Within GGA-PBEsol, vanadium replacing Ge in Sc₅Ge₃ (P6₃/mcm, #193) (1-in-12 replacement) is found to have an average DOS within approximately ±0.4 eV of the Fermi level of 0.787 states/eV per atom, a DOS spin polarization near EF of -6.59 %, a net spin magnetization integrated over the cell of 2.732 μ_B and a maximum spin magnetic moment on a single atom of 1.801 μ_B.